Computed values

Compound & System & Theory & Remark & Result \\
\hline
OH-terminated amorphous SiO₂ (4.1 OH nm⁻²) & band of the Si-O stretch of OH bonded to Si (mixed with the motion of the slab's own bonds; the lower in wavenumber of 2 such; 4 modes per cell) at the reacting site before the step O-H* + O-Ru(C5H5)* → (O)2Ru* + CpH (earlier: RuCp2 binds at O-H and loses Cp as CpH), 1.5 nm² cell & r2SCAN+rVV10 & such values missed their lab check in r2SCAN+rVV10; one small patch, and a learned potential made the glass & harmonic wavenumber (intensity-weighted mean) 924 cm-1; harmonic wavenumber with D in place of H 917 cm-1 \\
OH-terminated amorphous InGaZnO₄ (6.9 OH nm⁻²) & band of the antisymmetric W-F stretch of F bonded to W (one mode per cell) at the reacting site after the step O-H* + WF6 → O-WF5* + HF, 1.2 nm² cell & PBEsol & such values missed their lab check in r2SCAN+rVV10; one small patch, and a learned potential made the glass; the product may have lower forms & harmonic wavenumber 584 cm-1 \\
Ge(100)-2×1 saturated with one SH and one H per dimer (SH groups aligned on one side of the row) & band of the antisymmetric C-H stretch of CH3 bonded to Si (6 modes per cell) at the reacting site after the step S-H* + SiMe3(NMe2) → S-SiMe3* + HNMe2, 1.3 nm² cell & rev-vdW-DF2 & the product may have lower forms & harmonic wavenumber (intensity-weighted mean) 3016 cm-1 \\
(101̄0) surface of AlN with one NH₂ group bonded to each outermost aluminum and one hydrogen atom to each outermost nitrogen & band of the symmetric N-H stretch of NH2 bonded to Hf (2 modes per cell) at the reacting site before the step N-H* + N-Hf(NH2)3* → (N)2Hf(NH2)2* + NH3 (earlier: HfCl4 binds at N-H and loses Cl as HCl, then NH3 replaces the grafted group's Cl with NH2, releasing HCl (three times)), 0.9 nm² cell & PBEsol & another conformer than in r2SCAN+rVV10 & harmonic wavenumber (intensity-weighted mean) 3417 cm-1 \\